Calculations on a (100)-oriented orthorhombic EuDyCuS3 surface (Pnma, #62) (top layer S, then Dy and S, from the bulk band edges) with DFT-r2SCAN (remark: 4f levels left out) yield a valence band maximum below the vacuum level of 3.98 eV.

Calculations on a (001)-oriented triclinic Mg2Ta2O7 surface (P-1, #2) (top layer a half layer of O, then O and Mg, from the bulk band edges) with DFT-HSE06 yield an E_vac − E_CBM of 3.09 eV.

With r²SCAN with HSE06 band edges, we obtain for magnesium on the silver site in tetragonal AgMg2GaS4 (I-42m, #121) (remark: further charges may be stable) a number of unpaired spins in charge state +1 of 0.00 and a number of unpaired spins in charge state 0 of 1.

Calculations on potassium in an interstitial position in β-gallium oxide with DD-RSH-CAM yield a (0/1+) level relative to the valence band maximum of 5.70 eV and a (0/1+) level's depth below the conduction band minimum of 0.03 eV.

Calculations on a random solid solution of SnO0.128S1.872 (P-3m1, #164) with DFT-HSE06 yield a calculated VBM–CBM gap of 2.44 eV.

Calculations on a complex of a zinc monovacancy and a silver atom occupying a zinc lattice site in ZnO (zinc oxide) with DFT-HSE06 yield a (3-/2-) level relative to the valence band maximum of 2.36 eV and a (3-/2-) level's depth below the conduction band minimum of 0.18 eV.

Calculations on a (001)-oriented monoclinic Sr2RhIrO6 surface (C2/m, #12) (top layer a half layer of SrO, then O and Rh and, on the other side, top layer a half layer of SrO, then O and Ir) with DFT-r2SCAN yield a γ_avg of 1.53 J m-2 and a directionally averaged mean tensile surface stress f of 1.0 N/m.

Calculations on Sr on Zr's site next to interstitial F in monoclinic ZrO2 (P21/c) with DFT-HSE06 (remark: Sr_Zr–F_i(-1) can rearrange into a lower defect; the host may rearrange around Sr_Zr–F_i(-1); Sr_Zr–F_i can rearrange into a lower defect) yield a metastable (2-/1-) level relative to the valence band maximum of 2.69 eV and a metastable (2-/1-) level's depth below the conduction band minimum of 2.52 eV.

With DFT-r2SCAN, we obtain for a random alloy of Sr0.65Ca0.35WO4 (I41/a) a mean nearest-neighbour Sr–O distance of 2.58 Å and a mean nearest-neighbour Ca–O distance of 2.50 Å.

With DFT-r2SCAN, we obtain for a (110)-oriented cubic Fe3Ir surface (Fm-3m, #225) (top layer Fe3Ir, then Fe3Ir) a surface energy σ of 2.53 J m-2.

With DFT-r2SCAN, we obtain for a (11-26)-oriented rhombohedral Mn3CrS6 surface (R-3, #148) (top layer 2 S, then S) an E_vac − EF of 5.27 eV.

Calculations on a complex of the oxygen self-interstitial and a zirconium atom occupying a hafnium lattice site in m-hafnium oxide with DFT-HSE06 yield a metastable (2-/1-) level relative to the valence band maximum of 2.07 eV and a metastable (2-/1-) level's depth below the conduction band minimum of 3.62 eV.

With r²SCAN with HSE06 band edges, we obtain for O on Cl's site in ErMoO4Cl (C2/m) (in the growth that favours it most) a formation energy (charge +1, Fermi level at VBM) of 0.47 eV, a formation energy (charge 0, Fermi level at VBM) of 2.14 eV and a formation energy (charge -1, Fermi level at VBM) of 4.06 eV.

With DFT-HSE06, we obtain for Li on Cd's site in CsCdP3O9 (Pnma) (remark: further charges may be stable) a (1-/0) level relative to the valence band maximum of 0.73 eV and a (1-/0) level's depth below the conduction band minimum of 5.69 eV.

With r²SCAN+U, we obtain for a (001)-oriented orthorhombic MgGaMoO4 surface (Imma, #74) (top layer Mg2O4, then Ga, from the bulk band edges) an E_vac − E_CBM of 2.99 eV.

Calculations on a (111)-oriented monoclinic SrYScTe4 surface (P2/m, #10) (top layer Te, then SrYScTe2) with r²SCAN+rVV10 yield a vertical relaxation of surface tellurium (negative towards the centre of the slab) of -0.01 Å.

Calculations on a (010)-oriented monoclinic Li(O2)4 surface (P2/m, #10) (top layer 2 O, then 2 O and LiO2) with r²SCAN+rVV10 yield an E_vac − EF of 5.51 eV.

Calculations on a carbon atom occupying an oxygen lattice site in orthorhombic LaOS (Cmce, #64) with r²SCAN with HSE06 band edges (remark: further charges may be stable) yield a PL FWHM (300 K, hole capture, initial charge -2) of 0.44 eV.

With DD-RSH-CAM, we obtain for Li on Be's site in Be2PN3 (Cmc21) (remark: further charges may be stable) a (1-/0) level relative to the valence band maximum of 1.58 eV and a (1-/0) level's depth below the conduction band minimum of 5.74 eV.

With DFT-HSE06, we obtain for a ruthenium atom occupying a carbon lattice site in zinc-blende silicon carbide a ZPL (e⁻ capture at q = +1) of 1.30 eV, a Franck-Condon shift dFC for capture of an electron by a center of charge +1 of 0.83 eV, an average phonon energy ⟨ħω⟩ for electron trapping at a defect of charge +1 of 44 meV and a classical barrier for nonradiative electron capture in the +1 charge state of 0.07 eV.

With DFT-r2SCAN, we obtain for the (110) facet of orthorhombic CdSO4 (cadmium sulfate) (Cmcm, #63) (top layer O, then S and 2 O, from the bulk band edges) a valence band maximum below the vacuum level of 9.90 eV.

Calculations on a fluorine atom occupying an oxygen lattice site in monoclinic double perovskite Sr2InNbO6 (Wyckoff 4e, x = 0.26, y = 0.73, z = 0.46) with r²SCAN with HSE06 band edges (remark: further charges may be stable) yield a (0/1+) level relative to the valence band maximum of 4.25 eV and a (0/1+) level's depth below the conduction band minimum of 1.03 eV.

Calculations on a complex of a nitrogen atom occupying an oxygen lattice site and an aluminum atom occupying a scandium lattice site in cubic scandium oxide (Ia-3, #206) with DFT-r2SCAN yield a binding energy (isolated defects minus complex) for Al_Sc[0] + N_O[4+] ⇌ (Al_Sc–N_O)[4+] of 0.66 eV, a binding energy (isolated defects minus complex) for Al_Sc[0] + N_O[2+] ⇌ (Al_Sc–N_O)[2+] of 0.56 eV, a binding energy (isolated defects minus complex) for Al_Sc[0] + N_O[0] ⇌ (Al_Sc–N_O)[0] of 0.13 eV and a binding energy (isolated defects minus complex) for Al_Sc[0] + N_O[1-] ⇌ (Al_Sc–N_O)[1-] of -0.14 eV.

With r²SCAN with HSE06 band edges, we obtain for a silicon atom occupying a boron lattice site in orthorhombic Li4CaB10O16(OH)4 (Pnc2, #30) (2b position, fractional coordinates 0.5, 0, 0.97, optimal growth conditions for forming the defect) a defect formation energy E^f for a mid-gap Fermi level of 1.41 eV.